Simulation summary

[r²SCAN+rVV10] mono-F-terminated Si(100)-(2×1) (one F bonded to each dimer atom), etch step Cl(g) → Cl (on its neighbour Si), with none of the surface's bonds parted (the first reaction of Cl• near the Si-Si back bond of (*Si)2SiF2; once the site has reacted with 1 F2), 1.18 nm² cell (remark: the path was followed in a higher electronic state): bond distance of the new Si–Cl bond in the final state = 2.26 Å
[r²SCAN+rVV10] Cl-covered Si0.5Ge0.5(100) surface (2×1, 1 Cl on each dimer atom), etch step (*Si)GeCl3 → *SiCl + GeCl2(g) (GeCl2 leaving; once the site has reacted with 2 HCl), at the Ge that starts bonded to Cl at 2.15, Cl at 2.15, Cl at 2.15 and Si at 2.43 Å, whose 2.15 Å bond breaks, whose 2.43 Å bond breaks, 1.22 nm² cell (remark: includes the strain of a crowded layer; may include the relief of strain in an etched pit; one random arrangement of the alloy): bond length d_Si–Cl in the product for the bond formed in the reaction = 2.08 Å
[r²SCAN+rVV10] silylated a-SiO2 (OSiMe3: 2.1 nm⁻², OH: 2.1 nm⁻²), etch step (*O)3Si(OSi(CH3)3) + HCl(g) → (*O)3SiCl + Si(CH3)3(OH)(g) (HCl replacing OSi(CH3)3), at the Si that starts bonded to O at 1.59, O at 1.61, O at 1.65 and O at 1.65 Å, whose 1.59 Å bond breaks, 1.45 nm² cell (remark: one patch of a glass that a learned potential made; one site of one small amorphous model): bond length d_Si–Cl in the product for the bond formed in the reaction = 2.03 Å
[r²SCAN+rVV10] β-Si3N4(0001) (NH2: 6.0 nm⁻², NH: 6.0 nm⁻²), etch step (*N)2SiF2 + HCl(g) + NH3(g) → (*N)SiClF2 + *NH + NH3(g) (HCl breaking the Si-N back bond, with NH3 as the proton's relay; once the site has reacted with 1 HF; the site also has a dative bond to *NH2), 1.50 nm² cell (remark: other bonds change too): bond length d_Si–Cl in the product for the bond formed in the reaction = 2.06 Å, bond length d_N–H in the product for the bond formed in the reaction = 1.02 Å